When Cu2ZnSiS4 [Pmn21] is calculated with r2SCAN, the formation enthalpy is -0.68 eV/atom.
We ran r2SCAN on the (20-21) surface of GdPd2Al3 [P6/mmm] and found that its surface energy per unit area is 1.59 J/m².
When the Cu8 In7 Rh1 S8 Se8(11-1) surface [C2] is calculated with r2SCAN, the surface energy per unit area is 0.47 J/m².
We ran r2SCAN on the Ge1 Rh1 Sc1(101) surface [Pnma] and found that its E<sub>vac</sub> − E<sub>F</sub> is 3.49 eV.